Calculated properties

At the MEAM (force field) level, Ni<sub>6</sub>Pd (space group Immm, no. 71) (+1.6% isotropic strain within the (010) plane) shows a strain energy of 3.651 meV atom⁻¹ and an average of the two in-plane principal stresses (tension taken as positive) of 3.095 GPa.
At the MACE-MPA-0 (machine-learned potential) level, Zr<sub>3</sub>Sr<sub>2</sub>BaO<sub>9</sub> (space group P4/mmm, no. 123) (remark: without LO-TO splitting) shows a highest Γ-point phonon frequency of 792 cm^-1.
According to PBEsol, ScIrSi3 (space group I4mm) (+1.5% uniaxial strain along [110]) has an atomic volume of 16.2 Å³/atom.
According to r²SCAN, a 2D form of GaIn<sub>3</sub>Se<sub>3</sub>S (biaxial strain ε<sub>∥</sub> = -0.75%) has an electron band mass of 0.21 m_e.
According to PBEsol, Zr<sub>2</sub>HfSe<sub>6</sub> (space group Immm, no. 71) (remark: doubtful) has a D(E) averaged from about 0.2 eV below to about 0.2 eV above E<sub>F</sub> of 0.394 states/eV per atom.
According to PET-OMat-S (machine-learned potential), hcp Al (space group P6<sub>3</sub>/mmc, no. 194) (+0.5% isotropic strain within the (0001) plane) has a strain energy of 0.361 meV atom⁻¹ and an average of the two in-plane principal stresses (tension taken as positive) of 0.712 GPa.
According to SevenNet-0 (machine-learned potential), SnPb<sub>6</sub>Te<sub>7</sub> (space group R-3, no. 148) has a lowest optical phonon frequency at Γ (imaginary shown as negative) of 37.39 cm^-1.
At the r²SCAN level, ZnCdS<sub>2</sub> (space group Cm, no. 8) shows an atomic volume of 22.4 Å³/atom.
At the LAK level, TaCrN<sub>2</sub> (space group P4/mmm, no. 123) shows a net magnetic moment μ of 0.68 μB/atom.
According to SevenNet-0 (machine-learned potential), Cu5Pb2O6 (space group P-31m) has an elastic modulus C<sub>44</sub> of 10.71 GPa, a Poisson's ratio (Hill) of 0.447, a speed of sound (longitudinal, polycrystalline) of 3.805 km s⁻¹, an isotropic aggregate V<sub>S</sub> of 1.179 km s⁻¹ and a Debye temperature Θ<sub>D</sub> from the average sound velocity of 166.2 K.
According to PBEsol, MgCd<sub>5</sub>S<sub>3</sub>Se<sub>3</sub> (space group P3m1, no. 156) has a mass density of 4.891 g cm⁻³, a mean nearest-neighbor separation of 2.543 Å, a length of lattice vector a of 4.192 Å, a length of lattice vector c of 20.51 Å and an average distance from the Mg site to its 4 nearest neighbors of 2.532 Å.
At the GFN1-xTB (tight binding) level, wurtzite InN (-0.75% isotropic strain within the (11-20) plane) shows a lowest optical phonon frequency at Γ (imaginary shown as negative) of 67.14 cm^-1.